According to HSE06, a trigonal WNb₂ZrN₄(112̄0) slab (P3m1) (5.9 Å thick) has a density of states within about 0.2 eV of the Fermi level of 0.317 states/eV per atom. At the r2SCAN level, a hexagonal GaZr₂(101̄0) slab (P6₃/mmc) (8.3 Å thick) (remark: doubtful) shows a density of states within about 0.2 eV of the Fermi level of 1.287 states/eV per atom. According to r²SCAN+SOC, the (010) surface of Ca4AuSnN2 (Amm2) (5.2 Å film) has a density of states within about 0.2 eV of the Fermi level of 0.321 states/eV per atom. According to r²SCAN+rVV10, a freestanding sheet of trigonal CoSeS (P3m1) (2 monolayers) has a density of states within about 0.2 eV of the Fermi level of 0.604 states/eV per atom.